DFT results

r2SCAN meta-GGA run on W2MoN3 (#123), rich: N finished: surface energy of the easiest face's energetically favored termination at the upper limit of the N chemical potential = 1.84 J m-2, work function of the most stable termination of the lowest-energy surface in the N-rich limit = 3.48 eV
r²SCAN+rVV10 run on SnTe5(11-1) surface (#10) finished: γ_surf = 0.31 J m-2
the study of a defect in HSE06 (on r²SCAN's structures) run on KCuTe (P63/mmc), Te vacancy finished: HSE06 donor ionization energy = 1.58 eV, acceptor transition level of the defect above the valence band maximum (HSE06) = 1.47 eV, distance of the deepest anion-vacancy transition level from the closest band edge in HSE06 = 0.19 eV
HSE06 hybrid DFT run on ordered GeTe0.25Se0.75 (#160) finished: calculated Eg (direct) = 0.37 eV